We ran r2SCAN+rVV10 on Pa2Se5 [C2/c] and found that its dNN(Pa–Se) is 2.74 angstrom. We ran DFT (r2SCAN) on CaPdAl [#57] and found that its dNN(Pd–Al) is 2.57 angstrom and its dNN(Ca–Pd) is 2.96 angstrom. We ran r2SCAN+rVV10 on FrCuUSe3 [#63] and found that its dNN(Cu–Se) is 2.42 angstrom, its dNN(U–Se) is 2.82 angstrom and its dNN(Fr–Se) is 3.66 angstrom. When RbAgTiBr6 [#149] is calculated with r2SCAN+rVV10, the dNN(Ti–Br) is 2.52 angstrom, the dNN(Ag–Br) is 2.83 angstrom and the dNN(Rb–Br) is 3.35 angstrom. We ran r2SCAN+rVV10 on C30H26N12S2 [#2] and found that its dNN(H–N) is 1.01 angstrom, its dNN(C–H) is 1.08 angstrom, its dNN(C–N) is 1.15 angstrom, its NN C–C separation is 1.38 angstrom and its dNN(C–S) is 1.69 angstrom. We ran r2SCAN+rVV10 on Rb2EuI4 [#55] and found that its dNN(Eu–I) is 3.20 angstrom and its dNN(Rb–I) is 3.59 angstrom. When La3PdAu2Hg2In [#38] is calculated with DFT (r2SCAN), the dNN(Pd–In) is 2.74 angstrom, the dNN(Pd–Hg) is 2.91 angstrom, the dNN(Au–In) is 2.99 angstrom and the dNN(La–Au) is 3.15 angstrom. When La2Pt6Ga [#12] is calculated with DFT (r2SCAN), the dNN(Pt–Ga) is 2.52 angstrom and the dNN(La–Pt) is 2.99 angstrom. When WRh3 [#59] is calculated with DFT (r2SCAN), the NN Rh–Rh separation is 2.67 angstrom and the dNN(W–Rh) is 2.68 angstrom. When C24H40N2Si2 [#2] is calculated with r2SCAN+rVV10, the dNN(H–C) is 1.08 angstrom, the dNN(N–C) is 1.33 angstrom, the NN C–C separation is 1.39 angstrom and the dNN(Si–C) is 1.87 angstrom. When Sr2HfGeO6 [#123] is calculated with DFT (r2SCAN), the dNN(Ge–O) is 1.81 angstrom, the dNN(Hf–O) is 2.01 angstrom and the dNN(Sr–O) is 2.71 angstrom. When TiTcRhSn [#216] is calculated with DFT (r2SCAN), the dNN(Tc–Sn) is 2.72 angstrom, the dNN(Ti–Rh) is 2.72 angstrom and the dNN(Ti–Tc) is 2.72 angstrom.